Simulation summary

r2SCAN meta-GGA gives IrAl4Si [No. 140] a volume of 16 Å³/atom.